Computed values

| formula | symmetry | system | theory | density of electronic states g(E) within roughly 0.4 eV on either side of the Fermi level [states/eV per atom] |
|---|---|---|---|---|
| cubic Laves phase TiCo2 | - | - | OFR2 | 1.395 |
| Cu2Ge (copper germanide) | #129 | - | WC | 0.323 |
| V12RuGe3 (vanadium ruthenium germanide) | #47 | neutral vanadium antisite on the Ge site (site 1 of 2), supercell of 32 atoms | GGA-PBEsol | 0.955 |
| CuSbAs2 | #122 | - | optPBE-vdW | 0.236 |
| Ba2Au3Si (barium gold silicide) | #25 | neutral point defect O(i), supercell of 24 atoms | TM | 0.435 |
| Ta-Nb-W compound Ta4NbW11 | #115 | - | HISS | 0.422 |
| In2GaTe3 (indium gallium telluride) | #12 | - | AM05 | 0.429 |
| ordered CaMg1.5Zn0.5 | #166 | point defect Au(Zn), 1 in every 4 substituted | r2SCAN meta-GGA | 0.603 |
| Pt9Zn2Sn | P4/mmm | Pd substituting for Pt (site 2 of 4), 1 in 18 | rVV10 | 0.721 |
| Sc-Pd-Au compound Sc5Pd2Au | #140 | point defect Zr(Sc) (12-fold site), 1 in every 20 substituted | r2SCAN meta-GGA | 1.044 |
| Pd-Cu compound Pd3Cu7 | #2 | point defect Ag(Pd) (next to 12 Cu), 1 in every 9 substituted | HISS | 0.202 |
| Ti6C5O | C2/m | neutral Ti vacancy (site 1 of 2), 36-atom cell | HISS | 0.110 |